[r²SCAN+rVV10] AgInTeSe [#9]: magnetization M = 0.00 Bohr magnetons per atom
[DFT-r2SCAN] CuIn5S8 [F-43m]: magnetization M = 0.00 Bohr magnetons per atom
[DFT-r2SCAN] rock-salt rubidium bromide: magnetization M = 0.00 Bohr magnetons per atom
[DFT-r2SCAN] NbNi15Al4 [#123] (remark: the magnetic order is undecided): magnetization M = 0.13 Bohr magnetons per atom
[DFT-r2SCAN] Zr4N [#164]: magnetization M = 0.00 Bohr magnetons per atom
[DFT-HSE06] InGa2AlO6 [#15]: magnetization M = 0.00 Bohr magnetons per atom
[DFT-r2SCAN] Mo3CoB3 [#63]: magnetization M = 0.00 Bohr magnetons per atom
[DFT-r2SCAN] ZrFe3Si2 [#59]: magnetization M = 0.90 Bohr magnetons per atom
[DFT-r2SCAN] WPt5P [#123] (remark: the magnetic order is undecided): magnetization M = 0.00 Bohr magnetons per atom
[DFT-r2SCAN] Sc3N2 [#166]: magnetization M = 0.00 Bohr magnetons per atom
[DFT-HSE06] AgInGeSe4 [#82]: magnetization M = 0.00 Bohr magnetons per atom
[DFT-r2SCAN] ScZrBi [#139]: magnetization M = 0.00 Bohr magnetons per atom
[r²SCAN+rVV10] Na2MgSnS4 [#5]: magnetization M = 0.00 Bohr magnetons per atom
[r²SCAN+rVV10] Bi2In2Se5 [#164]: magnetization M = 0.00 Bohr magnetons per atom
[r²SCAN+rVV10] RuSbS [#14]: magnetization M = 0.00 Bohr magnetons per atom
[DFT-r2SCAN] CoNiCuGe2 [#51]: magnetization M = 0.00 Bohr magnetons per atom